According to r2SCAN+D4, PaO2 in Fm-3m has a density of states within about 0.2 eV of the Fermi energy of 0.748 states/eV per atom and a ⟨v$_{F}$⟩ of 2.284 10⁵ m/s. At the DFT (PBEsol) level, the (010) surface of FeTi2Si2 in C2/m (7.5 Å film) shows a density of states within about 0.2 eV of the Fermi energy of 0.878 states/eV per atom, a spin polarisation near the Fermi level of 2.80 % and a largest local magnetic moment (spin contribution) of 1.128 μB. According to DFT (PBEsol), the Hf$_{2}$Pd$_{3}$In (10-10) surface in No. 164 (4.0 Å thick film) has a density of states within about 0.2 eV of the Fermi energy of 0.686 states/eV per atom. According to DFT-LDA, a 2D form of InSb$_{2}$Se in No. 160 (thickness 1 layer) has a density of states within about 0.2 eV of the Fermi energy of 0.591 states/eV per atom. At the vdW-DF3-opt2 level, the (001) surface of Zr6Ru5Pd in Immm (20.7 Å film) shows a density of states within about 0.2 eV of the Fermi energy of 0.667 states/eV per atom. At the optB88-vdW level, the HfZrCu$_{3}$ (001) surface in No. 63 (8.4 Å thick film) shows a density of states within about 0.2 eV of the Fermi energy of 0.921 states/eV per atom. At the hybrid DFT (HSE06) level, a (10-10) thin film of Sc$_{2}$InN (~14 Å thick, indexed on the ordered crystal's axes, outermost In replaced by Tl) shows a density of states within about 0.2 eV of the Fermi energy of 0.487 states/eV per atom. According to DFT (r2SCAN), MoPt3 in Pmmm has a density of states within about 0.2 eV of the Fermi energy of 0.683 states/eV per atom and a ⟨v$_{F}$⟩ of 5.614 10⁵ m/s. At the DFT (PBEsol) level, the (10-10) surface of BaIrGa2 in P63/mmc (3.7 Å film) shows a density of states within about 0.2 eV of the Fermi energy of 0.817 states/eV per atom. At the TM level, the (11-20) surface of TaWN in P3m1 (4.6 Å film) shows a density of states within about 0.2 eV of the Fermi energy of 0.850 states/eV per atom. According to vdW-DF-C09, the (100) surface of Zr5TiC6 in C2/m (20.8 Å film) has a density of states within about 0.2 eV of the Fermi energy of 0.145 states/eV per atom. According to PBEsol+SOC, the rock-salt chromium(III) nitride (001) surface (6.1 Å thick film) (remark: not the ground state) has a density of states within about 0.2 eV of the Fermi energy of 1.141 states/eV per atom, a largest local magnetic moment (spin contribution) of 2.681 μB and a maximum magnitude of the site-projected orbital moment of 0.041 μB. According to DFT (r2SCAN), AuAg$_{3}$ in No. 63 has a density of states within about 0.2 eV of the Fermi energy of 0.284 states/eV per atom. According to HSE12s, the NbMnAs (10-10) surface in No. 189 (16.7 Å thick film) (remark: not the ground state) has a density of states within about 0.2 eV of the Fermi energy of 0.339 states/eV per atom, a spin polarisation near the Fermi level of 14.88 % and a largest local magnetic moment (spin contribution) of 4.174 μB. At the DFT (r2SCAN) level, the Ba$_{2}$SrMg (110) surface in No. 123 (15.3 Å thick film) shows a density of states within about 0.2 eV of the Fermi energy of 1.293 states/eV per atom. According to r2SCAN+D3(BJ)-ATM, the Mg$_{3}$Sc$_{4}$Rh (110) surface in No. 123 (4.6 Å thick film) has a density of states within about 0.2 eV of the Fermi energy of 0.910 states/eV per atom and a largest local magnetic moment (spin contribution) of 0.006 μB. According to vdW-DF3-opt1, AgCu$_{4}$Zn$_{5}$ in No. 123 has a density of states within about 0.2 eV of the Fermi energy of 0.255 states/eV per atom. According to DFT (r2SCAN), the (10-10) surface of LaRhGa in P-62m (6.1 Å film) has a density of states within about 0.2 eV of the Fermi energy of 0.649 states/eV per atom. According to DFT (r2SCAN), TiNbMoCo in No. 44 has a density of states within about 0.2 eV of the Fermi energy of 1.063 states/eV per atom and a ⟨v$_{F}$⟩ of 2.995 10⁵ m/s. According to hybrid DFT (HSE06), TiCo2Si in Fm-3m has a density of states within about 0.2 eV of the Fermi energy of 0.127 states/eV per atom, a spin polarisation near the Fermi level of 100 % and a largest local magnetic moment (spin contribution) of 1.379 μB. According to vdW-DF-C09, LaFeCoB$_{2}$ in No. 119 has a density of states within about 0.2 eV of the Fermi energy of 0.433 states/eV per atom. At the DFT (r2SCAN) level, Ag$_{2}$Te$_{2}$Se in No. 12 shows a density of states within about 0.2 eV of the Fermi energy of 0.507 states/eV per atom. At the HSE03 level, the (100) surface of GdMn2Si2 in I4/mmm (5.8 Å film) shows a density of states within about 0.2 eV of the Fermi energy of 0.496 states/eV per atom, a spin polarisation near the Fermi level of 31.66 % and a largest local magnetic moment (spin contribution) of 7.224 μB. At the EV93 level, the (110) surface of Y2ScAg in P4/mmm (9.9 Å film) shows a density of states within about 0.2 eV of the Fermi energy of 1.500 states/eV per atom. At the DFT (r2SCAN) level, the (101) surface of La2SbO2 in I4/mmm (7.7 Å film) (remark: doubtful: the cells may differ in a second way, such as a distortion that only some of them made, so their differences needn't come from the stated change) shows a density of states within about 0.2 eV of the Fermi energy of 0.244 states/eV per atom. According to DFT (r2SCAN), the (111) surface of Sr2Rh in Fm-3m (8.3 Å film) has a density of states within about 0.2 eV of the Fermi energy of 1.060 states/eV per atom. According to hybrid DFT (HSE06), the Mg$_{2}$Pd$_{4}$Sn$_{3}$ (110) surface in No. 12 (7.8 Å thick film) has a density of states within about 0.2 eV of the Fermi energy of 0.333 states/eV per atom. According to HSE12s, the CaYRhGa (010) surface in No. 38 (8.1 Å thick film) has a density of states within about 0.2 eV of the Fermi energy of 0.535 states/eV per atom. At the DFT-LDA level, the aluminium (001) surface in No. 225 (10.0 Å thick film) shows a density of states within about 0.2 eV of the Fermi energy of 0.445 states/eV per atom. According to DFT-LDA, the NiBiTe (11-20) surface in No. 156 (8.0 Å thick film) (remark: doubtful) has a density of states within about 0.2 eV of the Fermi energy of 0.430 states/eV per atom. At the hybrid DFT (HSE06) level, the MgLaIr$_{2}$Ge$_{2}$ (10-10) surface in No. 164 (3.7 Å thick film) shows a density of states within about 0.2 eV of the Fermi energy of 0.362 states/eV per atom. According to r2SCAN+rVV10, the Sc$_{4}$Pd$_{2}$Al (0001) surface in No. 166 (14.7 Å thick film) has a density of states within about 0.2 eV of the Fermi energy of 0.609 states/eV per atom.